DFT results

We ran DFT-r2SCAN on NaSrSb (P-62m) and found that its harmonic mean of the directional hole effective masses is 0.325 m0.
When ordered Ta$_{0.25}$Nb$_{0.75}$RuSb (P-43m) is calculated with DFT-PBEsol, the harmonic mean of the directional hole effective masses is 0.662 m0, the G$_{H}$ is 72.47 GPa, the E$_{VRH}$ is 192.7 GPa, the highest Gamma-point phonon wavenumber of the calculated cell is 255.7 cm⁻¹, the E$_{mix}$ (ref. TaRuSb and NbRuSb, both F-43m) is -0.758 meV per atom and the polycrystalline Poisson's ratio ν (Hill average) is 0.330.
When ScIn2AlN4 (Cmmm) is calculated with DFT-PBEsol (remark: doubtful), the harmonic mean of the directional hole effective masses is 0.591 m0.
We ran DFT-PBEsol on cubic cesium silver antimony chloride (+3.6% biaxial strain in the (111) plane) and found that its harmonic mean of the directional hole effective masses is 0.393 m0, its E$_{strain}$ is 8.265 meV per atom and its average in-plane stress (tensile positive) is 1.266 GPa.
When zinc-blende InP (F-43m) (+1.2% uniaxial strain along [111]) is calculated with PBE+D3(BJ), the harmonic mean of the directional hole effective masses is 0.114 m0. Experiment gives unstrained InP (F-43m) a hole mass of 0.6 m_e (300 K).
We ran r2SCAN+rVV10 on ordered In$_{0.5}$Al$_{0.5}$N (R3m) (-3% biaxial strain in the (0001) plane) and found that its harmonic mean of the directional hole effective masses is 0.421 m0.
We ran RPBE on spinel zinc silicate and found that its harmonic mean of the directional hole effective masses is 1.186 m0.
When rock salt potassium fluoride is calculated with rSCAN (remark: doubtful), the harmonic mean of the directional hole effective masses is 2.833 m0.
We ran DFT-PBE on aluminum nitride (AlN) and found that its harmonic mean of the directional hole effective masses is 0.653 m0.
When half-Heusler ZrPdSn is calculated with DFT (LDA), the harmonic mean of the directional hole effective masses is 0.576 m0.
We ran DFT (LDA) on RbInTe$_{2}$ (I4/mcm) and found that its harmonic mean of the directional hole effective masses is 0.677 m0.
We ran AM05 on half-Heusler TiNiGe (F-43m) (at 12 GPa) and found that its harmonic mean of the directional hole effective masses is 0.879 m0.
We ran DFT-r2SCAN on CsCl-type CsI (Pm-3m) and found that its harmonic mean of the directional hole effective masses is 1.008 m0.
When T2-MgAl$_{2}$C$_{2}$ (+1% uniaxial strain along [11-20]) is calculated with DFT-PBE (remark: doubtful), the harmonic mean of the directional hole effective masses is 0.616 m0.
When GaAlP2 (P-4m2) is calculated with optB88-vdW, the harmonic mean of the directional hole effective masses is 0.281 m0.
When rock salt barium telluride (-2% biaxial strain in the (001) plane) is calculated with revPBE, the harmonic mean of the directional hole effective masses is 0.278 m0.